Computed values

| Crystal | Space group | Case | Functional | Remark | Result |
|---|---|---|---|---|---|
| Co₂Mn₃ | #15 | (001) face, 11.7 Å film | optPBE-vdW | doubtful | work function 4.6 eV |
| NiZnAl4 | I41/amd | (110) surface, 10.2 Å film | PBEsol | - | surface energy 1.4 J/m² |